Calculated properties

HfZrTiS3Se3 in R3, no. 146 | MS2 (remark: doubtful: it includes the strain energy of another functional's geometry) | energy relative to the composition-weighted average of Zr$_{2}$TiS$_{3}$Se$_{3}$ and Hf$_{2}$TiS$_{3}$Se$_{3}$ in their R3 forms: 0.010 meV/atom